Computed values

Within r2SCAN, an O atom (bonded to 1 Ga and 2 Zn at 1.77 to 1.91 Å) in amorphous InGaZnO4 (cooled at 270 K/ps) (defect-free, quenched sample 5) (remark: such values missed their lab check; a learned potential made the glass) is found to have a ¹⁷O quadrupole coupling constant (C_Q) of 4.04 MHz and a η (EFG) of 0.88.